First-principles data

ordered Ga0.25Al0.75P0.25As0.75(11-20) slab (R3m, rhombohedral), 8.0 Å thin film by PET-OMAD-S (machine-learned potential) => surface energy 0.78 J/m2
ScInAlN3(11-20) slab (P3m1, trigonal), 6.2 Å thin film by GGA-PBEsol => calculated smallest direct gap 0.317 eV
LiAgTa2O6 (R3, rhombohedral), neutral Ta monovacancy (VTa) (site 2 of 2), 40 atoms/cell by revPBE => net magnetic moment of the simulation cell (spin only) 1 Bohr magnetons, largest single-site spin moment (m_max) 0.316 Bohr magnetons
TiPdNi2Si4 (Pm, monoclinic), Al substituting for Si (AlSi) (site 3 of 4), dopant: Al, 25% by WC => density of states within about 0.4 eV of the Fermi energy 0.603 states/eV per atom
MoSiC2 (P63mc, hexagonal) by GGA-PBEsol (remark: doubtful: the average over energy may be far from the value at the Fermi level itself, and can even change the other way) => density of states within about 0.4 eV of the Fermi energy 0.448 states/eV per atom
ordered Zr0.5Ti0.5O2(100) slab (I-4m2, tetragonal), 3.9 Å thin film by rigid-ion Morse (force field) => surface energy 1.69 J/m2
Sb3GaSeS3Te2 (Cm, monoclinic), free-standing 2D crystal, layer count 1 by r2SCAN+D3(BJ) => harmonic mean of the directional hole effective masses 0.746 mₑ
PtNiSi2(110) slab (P4mm, tetragonal), 4.6 Å thin film by GGA-PBE => E_vac − E_F 4.97 eV